Simulation summary

We ran r²SCAN on Ni5Pt7 (space group Pmmm) and found that its Ni-3d N(E$_{F}$) per eV per Ni atom is 1.06 and its Pt-5d N(E$_{F}$) per eV per Pt atom is 0.83.
We ran r²SCAN on Ca$_{2}$MgPt$_{2}$Ga$_{3}$ (space group Cm, monoclinic) and found that its Ca-3d N(E$_{F}$) per eV per Ca atom is 0.33, its Pt-5d N(E$_{F}$) per eV per Pt atom is 0.20, its Ga-4s N(E$_{F}$) per eV per Ga atom is 0.055 and its Ga-4p N(E$_{F}$) per eV per Ga atom is 0.50.
We ran r²SCAN on FePd13 (space group C2/m) and found that its Fe-3d N(E$_{F}$) per eV per Fe atom is 0.36 and its Pd-4d N(E$_{F}$) per eV per Pd atom is 0.95.
When HfZrFeRh (space group F-43m, cubic) is calculated with r²SCAN, the Hf-5d N(E$_{F}$) per eV per Hf atom is 0.38, the Zr-4d N(E$_{F}$) per eV per Zr atom is 0.48, the Fe-3d N(E$_{F}$) per eV per Fe atom is 0.30 and the Rh-4d N(E$_{F}$) per eV per Rh atom is 0.23.
When Ba2Pt4In3Sb (space group P-4m2) is calculated with r²SCAN, the Ba-5d N(E$_{F}$) per eV per Ba atom is 0.32, the Pt-5d N(E$_{F}$) per eV per Pt atom is 0.20, the In-5s N(E$_{F}$) per eV per In atom is 0.089, the In-5p N(E$_{F}$) per eV per In atom is 0.41, the Sb-5s N(E$_{F}$) per eV per Sb atom is 0.034 and the Sb-5p N(E$_{F}$) per eV per Sb atom is 0.28.
We ran r2SCAN+rVV10 on La$_{8}$GeSb$_{3}$Te$_{4}$ (space group R-3m, rhombohedral) and found that its La-5d N(E$_{F}$) per eV per La atom is 0.62, its La-4f N(E$_{F}$) per eV per La atom is 0.097, its Ge-4s N(E$_{F}$) per eV per Ge atom is 0.001, its Ge-4p N(E$_{F}$) per eV per Ge atom is 0.11, its Sb-5s N(E$_{F}$) per eV per Sb atom is 0.002 and its Sb-5p N(E$_{F}$) per eV per Sb atom is 0.082.
When GaSnBiTe (space group R3m, rhombohedral) is calculated with r2SCAN+rVV10, the Te-5s N(E$_{F}$) per eV per Te atom is 0.002 and the Te-5p N(E$_{F}$) per eV per Te atom is 0.041.
We ran r²SCAN on SrCu2Sb2 (space group P4/nmm) and found that its Sr-4d N(E$_{F}$) per eV per Sr atom is 0.17, its Cu-3d N(E$_{F}$) per eV per Cu atom is 0.13, its Sb-5s N(E$_{F}$) per eV per Sb atom is 0.032 and its Sb-5p N(E$_{F}$) per eV per Sb atom is 0.42.
When Pd$_{2}$GeSb (space group Pmc2$_{1}$, orthorhombic) is calculated with r²SCAN, the Pd-4d N(E$_{F}$) per eV per Pd atom is 0.25, the Ge-4s N(E$_{F}$) per eV per Ge atom is 0.10, the Ge-4p N(E$_{F}$) per eV per Ge atom is 0.44, the Sb-5s N(E$_{F}$) per eV per Sb atom is 0.094 and the Sb-5p N(E$_{F}$) per eV per Sb atom is 0.39.
We ran r2SCAN+rVV10 on AgHg$_{2}$InSe$_{4}$ (space group I-42m, tetragonal) and found that its Ag-4d N(E$_{F}$) per eV per Ag atom is 0.003, its Hg-5d N(E$_{F}$) per eV per Hg atom is 0.001, its In-5s N(E$_{F}$) per eV per In atom is 0.00, its In-5p N(E$_{F}$) per eV per In atom is 0.00 and its Se-4p N(E$_{F}$) per eV per Se atom is 0.004.
We ran r²SCAN on TaFeRuPt (space group Pmmm, orthorhombic) and found that its Ta-5d N(E$_{F}$) per eV per Ta atom is 0.27, its Fe-3d N(E$_{F}$) per eV per Fe atom is 0.67, its Ru-4d N(E$_{F}$) per eV per Ru atom is 0.43 and its Pt-5d N(E$_{F}$) per eV per Pt atom is 0.15.
We ran r²SCAN on Sr$_{3}$Pd$_{4}$In$_{2}$ (space group C2/m, monoclinic) and found that its Sr-4d N(E$_{F}$) per eV per Sr atom is 0.38, its Pd-4d N(E$_{F}$) per eV per Pd atom is 0.19, its In-5s N(E$_{F}$) per eV per In atom is 0.061 and its In-5p N(E$_{F}$) per eV per In atom is 0.79.
We ran r2SCAN+U on Sr$_{2}$ZnFeO$_{6}$ (space group Fm-3m, cubic) and found that its Sr-4d N(E$_{F}$) per eV per Sr atom is 0.034, its Zn-3d N(E$_{F}$) per eV per Zn atom is 0.17, its Fe-3d N(E$_{F}$) per eV per Fe atom is 0.026 and its O-2p N(E$_{F}$) per eV per O atom is 0.70.
When Rh$_{2}$Zn$_{5}$ (space group R-3m, rhombohedral) is calculated with r²SCAN, the Rh-4d N(E$_{F}$) per eV per Rh atom is 0.24 and the Zn-3d N(E$_{F}$) per eV per Zn atom is 0.007.
When ZrTaGa$_{2}$ (space group Pnma, orthorhombic) is calculated with r²SCAN, the Zr-4d N(E$_{F}$) per eV per Zr atom is 0.60, the Ta-5d N(E$_{F}$) per eV per Ta atom is 0.63, the Ga-4s N(E$_{F}$) per eV per Ga atom is 0.014 and the Ga-4p N(E$_{F}$) per eV per Ga atom is 0.15.
We ran r²SCAN on TiMoCrMn (space group F-43m, cubic) and found that its Ti-3d N(E$_{F}$) per eV per Ti atom is 0.46, its Mo-4d N(E$_{F}$) per eV per Mo atom is 0.22, its Cr-3d N(E$_{F}$) per eV per Cr atom is 0.74 and its Mn-3d N(E$_{F}$) per eV per Mn atom is 0.48.